Simulation summary

According to r²SCAN, the defect pair of aluminum and off-center fluorine, each replacing one ruthenium atom, in ruthenium (P63/mmc, no. 194) (supercell of 96 sites, pair distance 3.60 Å, ideal sites 4.27 Å apart, 3 shared host neighbours, F with 3 neighbouring Ru) (remark: this method missed its lab check on indium's pairs in Cu and Ag; may include binding to the vacancy beside F; the interaction reaches far, so further shells and periodic images may matter) has an Eb (positive if bound) of -0.098 eV.